PBEsol+D3 predicts that Sn incorporated on the In sublattice (next to 3 P and 1 Sb) in monoclinic GaIn$_2$P$_2$Sb (space group Cm, no. 8) (1 in 12) has a calculated energy separation between the highest filled and lowest empty states of 0.000 eV.

DFT-r2SCAN gives a neutral vacant Ba site in cubic ZrBa$_6$S$_8$ (space group Fm$\bar{3}$m, no. 225) (30-atom cell, from the pure elements) a formation energy of 7.70 eV.

PET-OMat-S (machine-learned potential) gives orthorhombic Zn$_2$AgPd$_8$ (space group Immm, no. 71) a bulk modulus K of 135 GPa.

DFT-HSE06 gives tetragonal RhSbO$_4$ (space group I4$_1$md, no. 109) a calculated maximum bandgap in the neighbourhood of the Fermi energy of 1.984 eV and a calculated energy separation between the highest filled and lowest empty states of 1.984 eV.

MS1 predicts that orthorhombic Ru$_2$Mn$_2$ScLuSi$_4$ (space group C222, no. 21) has a DOS within ~0.4 eV of E$_F$ of 0.330 states/eV per atom, a spin polarisation in the vicinity of the Fermi level of 15.27 % and a largest local magnetic moment (spin contribution) of 2.874 μ_B.

rMS-RPBEl gives Tl substituting for Al in Pt4Pd3Al (space group C2/m) (1 in 4) a DOS within ~0.4 eV of E$_F$ of 0.968 states/eV per atom.

DFT-r2SCAN predicts that monoclinic Hg$_8$Mg$_2$S$_2$Te$_7$Se (space group Pm, no. 6) has an average distance d$_{avg}$ from Se to the 4 nearest atoms of 2.650 Å and an average distance d$_{avg}$ from Te to the 4 nearest atoms of 2.818 Å.

DFT-PBEsol gives hexagonal CoTa (space group P6$_3$/mmc, no. 194) a volume of 13.7 Å³ per atom.